formula  space group  case  method  remark  formation enthalpy [eV]
tetragonal MgLa₂Ge₂  #127  neutral Ge vacancy (V(Ge)), 30-atom supercell, elemental reference states  PET-OMat-S (machine-learned potential)  -  2.1
hexagonal LaYNi₄Ga₂  #187  neutral Ga self-interstitial (Gaᵢ), 32-atom supercell, elemental reference states  HSE  doubtful: it includes the strain energy of another functional's geometry  0.4
trigonal SrCu₂SnSb₂  #164  neutral Cu vacancy (V(Cu)), 24-atom supercell, elemental reference states  HSE  doubtful: it includes the strain energy of another functional's geometry  0.4
tetragonal LaIrSiP  #129  neutral P vacancy (V(P)), 32-atom supercell, elemental reference states  HSE  doubtful: it includes the strain energy of another functional's geometry  1.8
trigonal Ti₃Fe₈Pt  #156  neutral Fe vacancy (V(Fe)) (site 2 of 4), 36-atom supercell, elemental reference states  r2SCAN+rVV10  doubtful: it includes the strain energy of another functional's geometry  1.1
trigonal Y₂ZrZn₃  #164  neutral Zr-on-Y antisite (Zr(Y)), 36-atom supercell, elemental reference states  BEEF-vdW  doubtful: it includes the strain energy of another functional's geometry  0.2
orthorhombic TaNb₇P₈  #35  neutral Ta-on-Nb antisite (Ta(Nb)) (site 3 of 4), 32-atom supercell, elemental reference states  HSE  doubtful: it includes the strain energy of another functional's geometry  0.1
MgSc2Pd3  P4/mmm  neutral Pd vacancy (next to 6 Pd and 8 Sc), 24-atom cell, from the pure elements  OFR2  -  2.1
Mg3IrZn8  P3m1  neutral Zn-on-Mg antisite (next to 3 Ir, 1 Mg and 12 Zn), 36-atom cell, from the pure elements  DFT-LDA  doubtful: it includes the strain energy of another functional's geometry  1.3
monoclinic HfZr₂TiS₈  #8  neutral S vacancy (V(S)) (site 6 of 8), 24-atom supercell, elemental reference states  DFT-LDA  doubtful: it includes the strain energy of another functional's geometry  4.3
tetragonal Ba₄Sr₅Ir  #139  neutral Sr self-interstitial (Srᵢ), 30-atom supercell, elemental reference states  vdW-DF-cx  doubtful: it includes the strain energy of another functional's geometry  0.5
orthorhombic Ti₆CO₂  #58  neutral C vacancy (V(C)), 36-atom supercell, elemental reference states  SevenNet-0 (machine-learned potential)  -  2.3